We ran r²SCAN on HSE06 geometries on a nearest-neighbor N_O–C_O pair in monoclinic HfO2 (P21/c) (charge +2, spin 1/2, on the O site with 3 Hf at a mean 2.08 Å and the O site with 3 Hf at a mean 2.08 Å, about C1 symmetry, nucleus: Hf with 5 O at 2.05 to 2.15 Å, 1 N at 2.25 Å and 1 C at 2.27 Å, 2.27 Å from the atom with the most spin) and found that its spin density integrated over the atom's Voronoi cell is 0.144 electrons.
When the reaction Ta((CH3)3CN)(N(CH3)2)3(g) + 9/2 [AlH(CH3)2]2(g) → Al3Ta(s) + 6 Al(CH3)3(g) + (CH3)3CNH2(g) + 3 CH3NCH2(g) + 5 H2(g) is calculated with ωB97M(2) with measured sublimation enthalpies and rev-vdW-DF2's formation energy of the solid (remark: the same calculation in ωB97M-V missed its lab check), the heat of reaction at 298 K (ΔH) is 5.85 eV.
When the (210) surface of Si (Fd-3m) (18.2 Å slab, with a stepped cut in a cell of 6.66 × 10.18 Å at 103°, for the Si atom 0.85 Å below the outermost atom) is calculated with r2SCAN, the Bader charge is -0.12 e and the nearest-neighbour Si-Si distance is 2.34 angstrom.
We ran r²SCAN+rVV10//rev-vdW-DF2 on Al(hfac)Cl2 adsorbed on Al-terminated θ-CuAl2(001) (hfac: hexafluoroacetylacetonate) (remark: the same calculation in rev-vdW-DF2 missed its lab check) and found that its ΔE_ads (negative for stable adsorption) is -2.72 eV and its formation energy (against Al(s), HCl(g), H2O(g), CH4(g), HF(g) and H2(g)) is 3.65 eV.
We ran binary-encounter-Bethe (BEB) theory on Hartree-Fock orbitals with an ωB97M-V threshold on gaseous BHCl2 (name: dichloroborane) (remark: not checked against measurements) and found that its total ionisation cross section σ_ion for 100 eV electrons is 7.90 Å², its total ionisation cross section σ_ion for 200 eV electrons is 6.12 Å², its total ionisation cross section σ_ion for 500 eV electrons is 3.51 Å² and its total ionisation cross section σ_ion for 1000 eV electrons is 2.11 Å².
We ran RPBE//rev-vdW-DF2 on the surface reaction MoO2(NH)Br(ads) → MoO2(HBr)N(ads) on Mo/N-terminated β-Mo2N(001) (remark: the program warned about an electronic state; a reactant or product has no intact minimum) and found that its barrier height from the adsorbed reactant to the transition state is 2.10 eV.
When the As + Ba system (two neutral atoms in free space) (positive sign corresponds to δ+ on Ba, lowest electronic state obtained) is calculated with scalar-relativistic r²SCAN, the μ(R = 0.3 Å) is -0.27 D, the μ(R = 0.35 Å) is -1.02 D, the μ(R = 0.4 Å) is -0.48 D, the μ(R = 0.45 Å) is -1.57 D, the μ(R = 0.5 Å) is 0.68 D and the μ(R = 0.6 Å) is 1.30 D.
We ran r²SCAN+rVV10//rev-vdW-DF2 on the reaction Ru(MeCp)2(g) + 12 HCOOH(g) → Ru(s) + 24 CO(g) + 19 H2(g) (remark: this method missed its lab check, putting depositions too far uphill) and found that its reaction energy (electronic) is 32.21 eV, its thermodynamic driving force as ΔG of reaction at 200 °C, each gas at 1 bar is 7.28 eV, its thermodynamic driving force as ΔG of reaction at 300 °C, each gas at 1 bar is 3.12 eV and its thermodynamic driving force as ΔG of reaction at 400 °C, each gas at 1 bar is -1.07 eV.
We ran rev-vdW-DF2//r²SCAN+rVV10 on the reaction Ru(tmm)(CO)3 → Ru(tmm)(CO)2* + CO* (Ru(tmm)(CO)3 = tricarbonyl(trimethylenemethane)ruthenium) at a full inhibitor layer of aniline (bound by aniline → C6H6N* + H*; 4.5 per nm²), less one molecule per cell, on bare C54 TiSi2(001) surface (simulation cell cross-section 1.57 nm²) (remark: not checked against measurements; a spectator ligand has slipped on or left its metal; from a constrained structure, not a true saddle; other bonds change too; the inhibitors move aside, over an unknown barrier; the slab has a lower form; the top may be a constrained point on the way into the layer) and found that its ΔETS (vs. separated reactants) is 0.78 eV, its Ea from the adsorbed state is 1.35 eV and its ΔETS = ETS(with inhibitor) − ETS(without inhibitor), best site on each surface is 3.04 eV.
When Pca2_1 Hf0.5Zr0.5O2:(La,Y) with 3.12% La and 3.12% Y on the cation sublattice and 1.56% charge-compensating V_O on the O sublattice (zero stress, single Hf15Zr15LaYO63 SQS, homogeneous polarization switching via the tetragonal phase) is calculated with r2SCAN (remark: the same calculation in r2SCAN+rVV10 missed its lab check; real films switch at far lower fields), the intrinsic coercive field for forward switching, from the steepest slope of the energy path is 10.3 MV/cm and the intrinsic Ec from the steepest slope of the path (backward) is 7.3 MV/cm.
We ran HSE06 ΔSCF on r²SCAN+rVV10 geometries on a surface N atom (bonded to 3 H; 2.8 Å above the adsorbate-free surface's top heavy atom) beside reacted HF (split into F (on Al) and H (on N)) on AlN(0001) with 0.75 ML NH2 and 0.25 ML NH3 together capping every top Al atom (adsorbate coverage of 1.00 per nm²) (remark: its lab check passed, but had no case like this; the slab has an unscreened polarization field; the slab's own field lowers the top's lines by roughly 0.55 eV against the substrate's; other products may be lower) and found that its N 1s XPS binding energy referred to the vacuum level of the surface before adsorption and calibrated to a single measured peak is 403.77 eV and its N 1s CLS relative to the substrate component is 3.01 eV.
We ran r²SCAN ΔSCF on r²SCAN+rVV10 geometries on an N atom (in C6H18HfN3; bonded to 2 C and Hf; one of 3 alike) of the adsorbed product of the step Ge-H* + Hf(NMe2)4 → Ge-Hf(NMe2)3* + HNMe2 on Ge(100)-(2×1), with one H on each dimer atom (coverage 0.78 per nm²) (remark: its lab check passed, but had no case like this; the product may have lower forms) and found that its N 1s XPS binding energy referred to the vacuum level of the surface before adsorption and calibrated to a single measured peak is 402.94 eV.
When the He + Nb system (two neutral atoms in free space) (putative electronic ground state) is calculated with scalar-relativistic r²SCAN, the energy difference ΔE between the second-lowest and lowest electronic configurations found at a separation of 0.4 Å is 0.71 eV, the energy difference ΔE between the second-lowest and lowest electronic configurations found at a separation of 0.45 Å is 0.46 eV, the energy difference ΔE between the second-lowest and lowest electronic configurations found at a separation of 0.5 Å is 0.28 eV, the energy difference ΔE between the second-lowest and lowest electronic configurations found at a separation of 0.6 Å is 0.08 eV, the energy difference ΔE between the second-lowest and lowest electronic configurations found at a separation of 0.7 Å is 0.01 eV and the energy difference ΔE between the second-lowest and lowest electronic configurations found at a separation of 0.8 Å is 0.11 eV.
When Yb(C5H5)3 in solid form (molecular P212121 phase with a 4-formula-unit primitive cell) is calculated with rev-vdW-DF2, the volumetric mass density is 2.142 g/cm³, the minimum lattice parameter, min(a, b, c) is 7.854 angstrom, the intermediate lattice parameter is 8.161 angstrom, the largest unit cell dimension is 17.818 angstrom and the lowest non-acoustic phonon frequency at the Gamma point is 24 cm-1.
We ran r²SCAN-D4//ωB97X-D3(BJ) on dissociative electron ionisation of an isolated WHCl molecule into WH⁺, atomic chlorine and 2 outgoing electrons (remark: not checked against measurements) and found that its thermochemical reaction threshold ΔE(0 K) is 12.61 eV.
We ran HISS on F on O's site in amorphous In-Zn oxide (In:Zn = 1:3) (at an O site originally bonded to Zn at 1.93 Å, Zn at 2.02 Å, Zn at 2.03 Å, In at 2.11 Å, Fermi level at the conduction band minimum, against ½F2 and ½O2) (remark: a learned potential made the glass; not checked against measurements; one site in one model) and found that its formation energy in charge state +1 is -0.32 eV and its formation energy in charge state -1 is 0.81 eV.
We ran r²SCAN + Boltzmann transport with a constant relaxation time on BaSb2 (P21/m) (after r2SCAN structural relaxation, unit cell with b < a < c) (remark: this method missed its lab check on Hall coefficients for a constant mean free path; without dispersion, so weakly bound layers or chains may lie too far apart; its Fermi surface is small, so slight doping could change this greatly) and found that its direction-averaged ordinary low-field Hall coefficient RH at 295 K (negative for electrons) is -255 ×10⁻¹⁰ m³/C.
We ran transition-state theory on CCSD(T)//PBE0-D3(BJ) on the gas-phase reaction Si2H6 + H2O → SiH3(OH) + SiH4 (remark: not checked against measurements; the barrier from the reactants' complex may be much higher) and found that its lg(k′/s⁻¹) at 200 °C and 100 Pa coreactant partial pressure, pseudo-first-order is -15.7, its lg(k′/s⁻¹) at 300 °C and 100 Pa coreactant partial pressure, pseudo-first-order is -12.3 and its lg(k′/s⁻¹) at 400 °C and 100 Pa coreactant partial pressure, pseudo-first-order is -9.9.
We ran PBE0-D3(BJ)/SMD//B3LYP-D4 on Si–N bond rupture upon H3PO4 attack on the silicon nitride model compound Si(NH2)F2-NHSiH3 in aqueous media (with 3 extra explicit water molecules and 1 M etchant, via an associative route) (remark: this method missed its lab check; the change with temperature is unreliable; probably overstates the barrier, as another protonated group would leave first; ωB97M-V's Si-N barriers are far below those from measured etch rates) and found that its base-10 logarithm of the per-bond Eyring rate in s⁻¹ at 80 °C and an etchant concentration of 1 mol L⁻¹ is 6.9 and its base-10 logarithm of the per-bond Eyring rate in s⁻¹ at 160 °C and an etchant concentration of 1 mol L⁻¹ is 6.3.
When interstitial H in amorphous In-Ga-Zn oxide (In:Ga:Zn = 2:1:3) (charge -1, with H bonded to Zn at 1.75 Å, In at 1.88 Å, and 2.90 Å from the nearest O) is calculated with r2SCAN (remark: a learned potential made the glass; this method's wavenumbers just missed their lab check), the wavenumber of the stiffest harmonic H mode is 1417 cm-1 and the net charge on H by Bader partitioning is -0.43 e.
When Zn+Si co-substituted Al0.75Sc0.25N in the zinc blende structure (cation site fractions: Zn 8.33%, Si 8.33%) (0 GPa, Al28Sc12Si4Zn4N48 quasirandom supercell, single configuration) is calculated with LDA (remark: not checked against measurements), the total energy relative to the wurtzite structure is 88.8 meV per formula unit.
When the gas-phase reaction Ag(NEtMe) → Ag(NHMe) + C2H4 is calculated with r²SCAN-D4//PBE0-D3(BJ) (remark: not checked against measurements), the molar enthalpy of reaction, Δ_rH_m, at 298 K is 92.8 kJ mol⁻¹.
When a Si atom (bonded to 4 O at 1.59 to 1.64 Å; 2.2 Å from the defect's centre; 3.0 Å into the amorphous SiO2 from the interface) at interstitial H (charge +1; 2.2 Å into the amorphous SiO2 from the interface) in a stack of monoclinic HfO2(001)/amorphous SiO2 stack is calculated with HSE06 ΔSCF (remark: atoms' shifts narrowly missed their lab check; one small model of the interface; includes a wider rearrangement of the stack; the frozen core made Si's shifts 12% too large in test molecules), the ΔBE(Si 2p) vs. the interior mean of defect-free amorphous SiO2 is -0.09 eV.
We ran B2GP-PLYP-D3(BJ)//ωB97X-D3(BJ) on the ionizing electron–Fe(CO)3 collision in the gas phase that yields the Fe(CO)2 cation, a neutral CO fragment and 2 free electrons (remark: not checked against measurements; spin-contaminated) and found that its thermochemical reaction threshold ΔE(0 K) is 8.17 eV.
We ran a mean-field microkinetic model on RPBE//rev-vdW-DF2 (worse than guessing on published processes) on thermal ALD of Ni2Si on Ni-terminated δ-Ni2Si(100) (b < a < c setting) using Ni(PF3)4 followed by SiH3Cl (doses: 10 Pa for 2 s then 100 Pa for 10 s, with 5 s purges) (remark: this model missed its lab check; growth from the precursor alone may be false; saturation is unsure, as dense layers rebuild the surface; no growth of Ni2Si; that may be false, as this functional puts deposition too far uphill) and found that its net GPC (Ni, 100 °C) is 0.00 atoms/nm², its net GPC (Si, 100 °C) is 0.00 atoms/nm², its net GPC (Ni, 200 °C) is 0.00 atoms/nm², its net GPC (Si, 200 °C) is 0.00 atoms/nm², its net GPC (Ni, 300 °C) is 0.00 atoms/nm² and its net GPC (Si, 300 °C) is 0.00 atoms/nm².
We ran transition-state theory on rev-vdW-DF2//r²SCAN+rVV10 on the reaction Hf(NMe2)4 → C8H23HfN4* + H* (by C-H scission, on the surface's metal atoms; Hf(NMe2)4 = tetrakis(dimethylamido)hafnium) at a full inhibitor layer of butanal (bound by butanal → C4H7O* + ½ H2; 5.6 per nm²), less one molecule per cell, on bare TiN(100) (1.78 nm² cell, gas at 10 Pa) (remark: not checked against measurements; a higher saddle may lie on the way; an unconfirmed saddle; with estimated vibrations) and found that its Arrhenius activation energy at 250 °C, relative to the adsorbed state is 2.49 eV, its log10 of the surface reaction rate constant relative to the adsorbed state, k in s⁻¹, T = 250 °C is -16.2 and its decadic logarithm of the reaction probability per incident molecule at 250 °C is -30.3.
We ran PBEsol on the band of the Si-N stretch of NH bonded to two Si (mixed with the rock of NH2 bonded to Si; bend of NH bonded to two Si; one mode per cell) on a-Si3N4 surface model with NH2 and NH terminations (areal densities of 4.3 and 4.3 nm⁻², respectively) (supercell cross-section 1.2 nm²) (remark: not checked against measurements; one small patch, and a learned potential made the glass; less sure, as it couples to atoms that were held) and found that its IR intensity per cell from the dynamic dipole normal to the surface is 0.1 km/mol.
When an O atom (bonded to 1 In and 2 Ga at 1.84 to 2.16 Å) in amorphous ternary oxide containing indium and gallium in a mole ratio of 1 to 1 (pristine, quenched model 4) is calculated with LAK on r²SCAN geometries (remark: such values missed their lab check; a learned potential made the glass), the ¹⁷O NMR quadrupolar coupling parameter C_Q is 3.68 MHz.
We ran rev-vdW-DF2 on r²SCAN+rVV10 geometries on the reaction Si-H + H2 → Si-H + H2 of one molecule with one Si-H bond in H12Si108 model of a-Si:H with 10% H (on average for 3 bonds taken as representative) (remark: the same calculation in r2SCAN+rVV10 missed its lab check on reaction energies; a learned potential made the glass; some cells of the glass have a lower form; an exchange, so it measures only a rearrangement of the glass) and found that its E(reacted glass) + E(gas-phase by-product) − E(pristine glass) − E(gas-phase reactant) is 0.00 eV.
We ran HSE06 on a nearest-neighbor Si_In–N_O pair in bixbyite In2O3 (charge +1, spin 1/2, on the In site with 6 O at a mean 2.19 Å, about C1 symmetry, nucleus: Si with 4 O at 1.68 to 1.69 Å, part of the defect, 2.82 Å from the atom with the most spin) (remark: this charge is never the stable one; the isotropic part lacks core polarization) and found that its eigenvalue of A(²⁹Si) closest to zero is 6.37 MHz, its ²⁹Si A-tensor principal component of second-largest magnitude is 7.29 MHz and its ²⁹Si A-tensor eigenvalue of greatest magnitude is 7.39 MHz.
When LaRuSi (P4/nmm) (r²SCAN geometry) is calculated with HSE06 + Boltzmann transport with a constant relaxation time (remark: the same calculation in r2SCAN missed its lab check on Hall coefficients for a constant mean free path; a component's sign depends on the scattering that is assumed), the ordinary Hall coefficient R0 at 295 K in a weak field parallel to a (negative for electron-like carriers) is -0.595 ×10⁻¹⁰ m³/C, the low-field ordinary Hall coefficient RH at 295 K for B ∥ c is 2.55 ×10⁻¹⁰ m³/C and the direction-averaged ordinary low-field Hall coefficient RH at 295 K (negative for electrons) is 0.455 ×10⁻¹⁰ m³/C.
When parallel bilayer InSe with AbbA BccB stacking (stacking listed bottom to top, anions in uppercase) is calculated with rev-vdW-DF2 with spin-orbit coupling (remark: not checked against measurements), the valence-band maximum (VBM) energy referenced to the upper vacuum level, at a fraction 0.19 of the path from Γ to K is -5.820 eV, the VBM weight on layer 1 from the bottom is 50 %, the VBM weight on layer 2 from the bottom is 50 %, the CBM at Γ vs. vacuum (top surface) is -4.885 eV, the proportion of the conduction-band-edge state localised in layer 1 from the bottom is 48 % and the proportion of the conduction-band-edge state localised in layer 2 from the bottom is 52 %.